First-principles data

Calculations on an O atom (bonded to 2 In and 1 Zn; 3.38 Å from the defect) at interstitial H (charge -1; as H on metal; nearest metals Ga at 1.6 Å, In at 2.5 Å, Zn at 3.3 Å, Zn at 3.3 Å and In at 3.3 Å) in amorphous In-Ga-Zn-O (In:Ga:Zn = 2:2:1) with r²SCAN (remark: such values missed their lab check; a learned potential made the glass; usually not the lowest form at this charge) yield a C_Q(¹⁷O) of 4.73 MHz and an asymmetry parameter of the nuclear quadrupole interaction of 0.75. With PBEsol + transition-state theory with r2SCAN vibrations, we obtain for adsorbed atomic Ca on the Ca-terminated surface of (100)-oriented C15 Al2Ca (bulk-truncated surface, most stable termination) (remark: the same calculation in r2SCAN missed its lab check on pure metals' adatoms; this ideal face wouldn't be stable in equilibrium) a common logarithm of the diffusion constant of an individual defect in cm² s⁻¹ at 300 °C along the faster of two perpendicular surface axes of -5.9, a log₁₀[δs Ds/(cm³ s⁻¹)] for surface mass transport at T = 100 °C along the faster of two perpendicular surface axes, stoichiometric bulk composition of -23.0, a log₁₀[δs Ds/(cm³ s⁻¹)] for surface mass transport at T = 300 °C along the faster of two perpendicular surface axes, stoichiometric bulk composition of -18.0 and a log₁₀[δs Ds/(cm³ s⁻¹)] for surface mass transport at T = 400 °C along the faster of two perpendicular surface axes, stoichiometric bulk composition of -16.7. With HSE06, we obtain for a fluorine interstitial defect (F_i) in ZnInGaO4 (zinc indium gallium oxide) in R3m (remark: a lower state may be missing; the host's gap may be too narrow; this method missed its lab check) an ε(0/+) − Ev of 0.74 eV, an Ec − ε(0/+) of 2.30 eV, an ε(-/0) − Ev of 1.06 eV and an Ec − ε(-/0) of 1.97 eV. With LAK on r2SCAN geometries, we obtain for an O atom (neighbours Ga at 1.85 Å (which has 3 O), Ga at 1.89 Å (4 O), Zn at 1.93 Å (4 O); 3.13 Å from the defect) at an O vacancy (charge +1; the missing O was bonded to 2 Ga and 1 Zn; nearest metals Ga at 1.9 Å, Ga at 1.9 Å, Ga at 3.5 Å, Ga at 3.6 Å and Zn at 3.6 Å) in amorphous ternary oxide containing gallium and zinc in a mole ratio of 1 to 1 (remark: not checked against measurements; a learned potential made the glass; the structure isn't a minimum in HSE06; this form is never the stable one in HSE06) a ¹⁷O isotropic hfcc of -43.1 MHz, a ¹⁷O hyperfine coupling Axx (smallest-magnitude principal value) of -31.4 MHz, a principal ¹⁷O hyperfine coupling constant of intermediate magnitude of -31.9 MHz and a ¹⁷O hyperfine principal value (largest in magnitude) of -66.0 MHz. With r2SCAN+rVV10, we obtain for wurtzite AlN with Ca on 16.7% of the cation sites and Si on 16.7% of the cation sites ((0001) film at +2% biaxial strain, one quasi-random Al32Ca8Si8N48 cell) a mean Z* of N normal to the c axis of -2.61 e and an average Born effective charge of N along the c axis of -2.71 e. Calculations on Ru on Ge's site in alpha-GeTe in R3m with HSE06 (remark: spin-orbit coupling matters here, and is left out; less sure for a partly filled d or f shell; this method missed its lab check) yield an ε(3-/0) − Ev of 0.42 eV and an Ec − ε(3-/0) of 0.31 eV. With r2SCAN on r2SCAN+rVV10 geometries, we obtain for the reaction Si-N + H2O → Si-OH + H-N of one molecule with one Si-N bond in hydrogenated amorphous silicon carbonitride (SiCN:H) with 21% H (modelled as Si46N32C26H28) (at one 1.79 Å bond picked as typical, with the attacked Si bonded to 4 N, and the leaving N to 3 Si at angles of 115° and 124° to the bond) (remark: barely checked against measurements; the glass is a bond-switching model; other bonds change too; this glass's gap and easiest reactions may be those of defects; probably about 0.2 eV too low, to judge by coupled cluster on molecules; includes the molecule's move from another atom, where it may react more easily) a barrier to reaction from the molecule's energetically most favourable state beside the bond of 1.48 eV. Calculations on atomic H on the Ru/Si-terminated CsCl-type RuSi(110) surface (least strongly bound atom of the H adlayer (9.6 nm⁻², 7 per cell), lowest-energy site, other adatoms remaining on the surface) with rev-vdW-DF2 yield a ν_min(H) (lowest of 3 modes, fixed host) of 261 cm⁻¹, an intermediate frequency among the three frozen-host vibrational modes of the hydrogen atom of 582 cm⁻¹ and a frozen-host frequency of the hardest of the three vibrational modes of the hydrogen atom of 1881 cm⁻¹. Calculations on an Ta atom inserted into amorphous Ta50N32O18 (relaxed from the largest voids, site-averaged) with PBEsol on r2SCAN geometries (remark: not checked against measurements; a learned potential made the glass) yield a formation energy with μ_Ta = E(bulk Ta) of -0.40 eV. With rev-vdW-DF2, we obtain for the band of the O-H stretch of OH bonded to Si (3 modes per cell) on α-cristobalite SiO2(101) with 2.4 OSiMe3 and 2.4 OH per nm² (1.6 nm² cell) (remark: not checked against measurements; one of several forms of this termination) an out-of-plane IR intensity per cell of 13 km/mol. With ωB97X-D3(BJ), we obtain for the gas-phase oxidative addition Ir(acac)(cod) + HI → IrH(acac)(cod)I (acac: acetylacetonate, cod: 1,5-cyclooctadiene) a Hirshfeld atomic charge on iridium in reactant 1 of 0.20 e, a d(I–H) of the reacting bond in the second reactant of 1.61 Å, a Mayer bond order in reactant 2 of the I–H bond involved in the reaction of 0.99 and a Hirshfeld charge on I in the second reactant of -0.06 e. With scalar-relativistic r2SCAN, we obtain for the Na–Ar pair (neutral atoms, isolated) (lowest-lying state found, measured from the free-atom dissociation limit) (remark: not checked against measurements) an E_int at R = 0.125 Å of 10071.3 eV, an E_int at R = 0.15 Å of 7397.9 eV, an E_int at R = 0.2 Å of 4318.7 eV, an E_int at R = 0.25 Å of 2713.8 eV, an E_int at R = 0.3 Å of 1819.4 eV and an E_int at R = 0.35 Å of 1292.2 eV. Calculations on the gas-phase reaction Ni(CO)4 → Ni(CO)3 + CO with a collision-limit estimate on PBE0-D3(BJ) with Lindemann falloff (remark: not checked against measurements) yield a log k upper limit (base 10, k in s⁻¹) at 300 °C and 100 Pa N2 of 4.7. Calculations on the reaction Ru(tmm)(CO)2* + H2 → Ru(tmm)(CO)2(H2) (which leaves the surface) on amorphous Si3N4 with 4.3 NH2 and 4.3 NH per nm², carrying the product of Ru(tmm)(CO)3 → Ru(tmm)(CO)2* + CO (lateral cell area: 1.16 nm²) with r2SCAN+rVV10 (remark: not checked against measurements; its edge-sharing tetrahedra may be unusually reactive; one patch of a glass that a learned potential made; the slab has a lower form) yield a ΔE, separated reactants → adsorbed products of 0.15 eV, a net reaction energy with reactants and products at infinite separation of 0.85 eV and a by-product desorption energy of 0.70 eV. With r2SCAN+rVV10//rev-vdW-DF2, we obtain for CH3CHCH3 adsorbed on Al-terminated Al3Ti(110) (remark: the same calculation in rev-vdW-DF2 missed its lab check) a formation energy relative to CH4(g) and H2(g) of 2.03 eV. With PBEsol, we obtain for Au in Fm-3m (in tension along [110], other stresses relaxed) (remark: so low a stress is rough, and there may be a later peak) a Cauchy stress at 1% tensile strain of 0.60 GPa, a Cauchy stress at 2.5% tensile strain of 1.15 GPa, a Cauchy stress at 3.8% tensile strain of 1.32 GPa, a Cauchy stress at 4.4% tensile strain of 1.35 GPa, a Cauchy stress at 5% tensile strain of 1.36 GPa and a Cauchy stress at 6.2% tensile strain of 1.34 GPa. Calculations on zirconium on the aluminum site (Zr_Al) in zinc-blende AlAs (charge state +1) with r²SCAN yield a distance of the zirconium atom from its nominal lattice position of 0.00 Å. Calculations on dissociative electron capture by gaseous MoO2I to give MoOI + O⁻ with r2SCAN-D4//ωB97X-D3(BJ) (remark: not checked against measurements) yield a minimum energy thermochemically required for the reaction at 0 K of 4.98 eV. With a collision-limit estimate on ωB97M-V//PBE0-D3(BJ) with Lindemann falloff, we obtain for the gas-phase reaction SiH3Cl → SiH2Cl + H (remark: not checked against measurements) a log k upper limit (base 10, k in s⁻¹) at 300 °C and 100 Pa N2 of -20.9. Calculations on the Si–Pb pair (neutral atoms, isolated) (lowest-lying electronic state obtained) with scalar-relativistic r2SCAN yield a HOMO level at 1.2 Å separation of -6.56 eV, a HOMO level at 1.3 Å separation of -6.39 eV, a HOMO level at 1.4 Å separation of -6.23 eV, a HOMO level at 1.5 Å separation of -6.07 eV, a HOMO level at 1.6 Å separation of -5.92 eV and a HOMO level at 1.8 Å separation of -5.60 eV. Calculations on bismuth on the indium site (Bi_In) in bixbyite In2O3 (on In bonded to 6 O at 2.19 Å on average, magnetization 0 μB per cell at charge +2 and 1 μB per cell at charge +1, not the lowest-energy form at charge +2) with HISS (remark: such values missed their lab check) yield a vertical optical ionization energy, electron to the conduction band, initial charge state +1 of 2.46 eV. Calculations on gaseous RhO3 (name: rhodium trioxide) with binary-encounter-Bethe (BEB) theory on Hartree-Fock orbitals with an ωB97M-V threshold (remark: not checked against measurements; its ionization threshold is unsure; Hartree-Fock's electronic state may differ from DFT's; spin-contaminated) yield an electron-impact ionisation rate coefficient for Maxwellian electrons at kT = 2 eV of 4.5e-17 m³/s, an electron-impact ionisation rate coefficient for Maxwellian electrons at kT = 3 eV of 5.6e-16 m³/s, an electron-impact ionisation rate coefficient for Maxwellian electrons at kT = 5 eV of 5.2e-15 m³/s and an electron-impact ionisation rate coefficient for Maxwellian electrons at kT = 10 eV of 3.6e-14 m³/s. With r2SCAN+rVV10, we obtain for a wurtzite AlN(0001) capacitor with short-circuited Nb(110) electrodes (8 cation planes thick, bcc Nb strained to fit the film, abrupt single-domain model, planes counted from the interface that the polarization points away from) (remark: not checked against measurements) a g(EF) for cation layer 7 of 0.0041 per eV per cation and a g(EF) for cation layer 8 of 0.023 per eV per cation. Calculations on Li in Fm-3m (r2SCAN structure) with HSE06 + Boltzmann transport with a constant mean free path (remark: not checked against measurements) yield a relative resistivity change in a transverse magnetic field (orbital effect, averaged over three axes, B times mean free path of 100 T nm) of 0.017 %, a relative resistivity change in a transverse magnetic field (orbital effect, averaged over three axes, B times mean free path of 1000 T nm) of 0.56 %, an orbital LMR at B × MFP = 100 T nm (mean of three axes) of 0.023 % and an orbital LMR at B × MFP = 1000 T nm (mean of three axes) of 0.64 %.